Simulation summary

hexagonal SrRuO3 (space group P6_3mc, hexagonal), at 10 GPa
functional: vdW-DF3-opt2
DOS within ~0.2 eV of EF: 0.681 states/eV per atom

monoclinic Ge3Si2C (space group Cm, monoclinic), at 12 GPa
functional: HSE
DOS within ~0.2 eV of EF: 0.043 states/eV per atom

cubic PtNiAl2 (space group Fm-3m, cubic)
functional: GGA-PBEsol
DOS within ~0.2 eV of EF: 0.386 states/eV per atom
average Fermi velocity: 7.975 10⁵ m/s
Hill-averaged shear modulus GH: 49.00 GPa
E_Hill: 135.3 GPa
elastic stiffness coefficient c11: 208.2 GPa
elastic stiffness coefficient c12: 178.7 GPa

V3Cr3Ge2 (space group R32), -1.6% biaxial strain in the (0001) plane
functional: OFR2
DOS within ~0.2 eV of EF: 0.482 states/eV per atom

trigonal Ag3RhCo6 (space group P3m1, trigonal), on the lattice of Ir3RhCo6
functional: GGA-PBEsol
DOS within ~0.2 eV of EF: 0.954 states/eV per atom
spin polarization ratio near the Fermi energy: -46.97 %
maximum spin magnetic moment on a single atom: 1.750 μB

Cu2ZnSi2 (space group C2/m), -2% biaxial strain in the (001) plane
functional: LDA
DOS within ~0.2 eV of EF: 0.269 states/eV per atom

tetragonal VRhAuZn (space group I-4m2, tetragonal)
functional: GGA-PBEsol
DOS within ~0.2 eV of EF: 0.845 states/eV per atom
average Fermi velocity: 2.069 10⁵ m/s
spin polarization ratio near the Fermi energy: 71.62 %
maximum spin magnetic moment on a single atom: 1.049 μB

rhombohedral In4SeS2 (space group R-3m, rhombohedral)
functional: rVV10
remark: doubtful
DOS within ~0.2 eV of EF: 0.416 states/eV per atom

LaYAsSb (space group R3m)
functional: GGA-PBEsol
DOS within ~0.2 eV of EF: 0.159 states/eV per atom
average Fermi velocity: 5.761 10⁵ m/s
Hill-averaged shear modulus GH: 38.52 GPa
E_Hill: 97.27 GPa
elastic stiffness coefficient c11: 114.7 GPa
elastic stiffness coefficient c12: 35.97 GPa

hexagonal Ag3Sn (space group P6_3/mmc, hexagonal), +0.8% biaxial strain in the (10-10) plane
functional: GGA-PBEsol
remark: doubtful
DOS within ~0.2 eV of EF: 0.272 states/eV per atom

B20 PtAl, -1.6% uniaxial strain along [001]
functional: TASK
DOS within ~0.2 eV of EF: 0.165 states/eV per atom

tetragonal NbMoCr2N2 (space group P4mm, tetragonal), -1% biaxial strain in the (001) plane
functional: GGA-PBEsol
DOS within ~0.2 eV of EF: 0.401 states/eV per atom
E_strain: 5.603 meV per atom
direction-averaged in-plane stress σip (positive for tension): -8.233 GPa

cubic Ag4SnBi (space group F-43m, cubic)
functional: LDA
DOS within ~0.2 eV of EF: 0.377 states/eV per atom

orthorhombic Mg2Si3 (space group Pnnm, orthorhombic)
functional: TPSS
remark: doubtful
DOS within ~0.2 eV of EF: 0.452 states/eV per atom

UAg2Si2 (space group P4/nmm)
functional: PBEsol+SOC
DOS within ~0.2 eV of EF: 1.499 states/eV per atom
maximum spin magnetic moment on a single atom: 1.912 μB
largest absolute orbital contribution to an atom's magnetic moment: 2.931 μB

rhombohedral Fe2Ir2Pd3 (space group R3m, rhombohedral), on the lattice of Fe2Co2Pd3
functional: r²SCAN
DOS within ~0.2 eV of EF: 0.943 states/eV per atom
spin polarization ratio near the Fermi energy: 0.76 %
maximum spin magnetic moment on a single atom: 3.223 μB

rhombohedral MgCrCl6 (space group R-3, rhombohedral)
functional: GGA-PBEsol
DOS within ~0.2 eV of EF: 0.522 states/eV per atom
spin polarization ratio near the Fermi energy: 99.90 %
maximum spin magnetic moment on a single atom: 2.194 μB

FeAs (space group P63/mmc)
functional: rSCAN
remark: not the ground state
DOS within ~0.2 eV of EF: 0.918 states/eV per atom
average Fermi velocity: 2.872 10⁵ m/s
spin polarization ratio near the Fermi energy: -42.43 %
maximum spin magnetic moment on a single atom: 1.721 μB
experimental value: FeAs (MnP type): ordered moment = 0.5 μB (for Fe, helical magnetic structure)

MoCl3 (space group Pm-3m), at 1.5 GPa
functional: SCAN
DOS within ~0.2 eV of EF: 1.097 states/eV per atom
average Fermi velocity: 3.748 10⁵ m/s

rock-salt GaTe (space group Fm-3m), +0.75% uniaxial strain along [001]
functional: r²SCAN
DOS within ~0.2 eV of EF: 0.396 states/eV per atom
average Fermi velocity: 11.34 10⁵ m/s
E_strain: 0.116 meV per atom
axial stress under uniaxial loading (tensile positive): 0.396 GPa

orthorhombic MoPtAl (space group Cmmm, orthorhombic)
functional: HSE
DOS within ~0.2 eV of EF: 0.261 states/eV per atom

Sr3MoSe6 (space group C2/m)
functional: revTPSS
remark: doubtful: a missing or small moment may come from starting with too little spin, or none
DOS within ~0.2 eV of EF: 0.612 states/eV per atom

rhombohedral Ru3Ir2Ni2 (space group R-3m, rhombohedral), +2% biaxial strain in the (10-10) plane
functional: LDA
DOS within ~0.2 eV of EF: 1.354 states/eV per atom

trigonal NbWMoSe6 (space group P3m1, trigonal)
functional: LDA
DOS within ~0.2 eV of EF: 0.309 states/eV per atom